{"compound": "Ca2AuIn", "space_group": "P4/mmm", "method": "GGA-PBEsol", "remark": "without LO-TO splitting", "highest Γ-point phonon frequency [1/cm]": 197}
{"compound": "In₃PSb₂", "space_group": "No. 44", "method": "r²SCAN", "mean atomic volume [A^3/atom]": 32}
{"compound": "ZnHg₂CdTe₂S₂", "space_group": "No. 38", "method": "Stillinger-Weber (force field)", "G_VRH [GPa]": 22.17, "Young's modulus (Voigt–Reuss–Hill average) [GPa]": 59.23, "maximum zone-centre phonon frequency ω_max of the modelled cell [1/cm]": 406.1, "alloy formation enthalpy from the Amm2 parent compounds CdHg₂ZnTe₄ and CdHg₂ZnS₄ [meV atom⁻¹]": 26.33, "Poisson's ratio (Hill)": 0.336, "v_L (polycrystal) [km s⁻¹]": 3.645}
{"compound": "L21 Co₂MnSi", "method": "PBEsol+SOC", "total magnetic moment per atom [μ_B/atom]": 1.2, "measured": "saturation moment per atom = 1.25 μB (L2_1 Heusler)"}
{"compound": "Pt₈MoCr", "space_group": "No. 83", "method": "r2SCAN+SOC", "calculated electronic band gap [eV]": 0.0}
{"compound": "WZrN", "space_group": "No. 74", "method": "PET-MAD-S 1.6 (machine-learned potential)", "formation energy [eV per atom]": -0.7}
{"compound": "YIn4N5", "space_group": "I-4m2", "method": "r2SCAN+rVV10", "mean atomic volume [A^3/atom]": 16}
{"compound": "PbSiO₄", "space_group": "No. 17", "method": "HSE12", "mean atomic volume [A^3/atom]": 18}